formula & case & method & maximum long-time d-shell magnetic moment in the paramagnetic phase [μB] & maximum instantaneous local moment of a d shell [μB] & quasiparticle mass enhancement factor m*/mb \\
\hline
SrCu2As2 & thin (100)-oriented layer, ~11 Å thick, indexed on the ordered crystal's axes, outermost Cu replaced by Pd & PBEsol+DMFT & 0.020 & 0.748 & 1.006 \\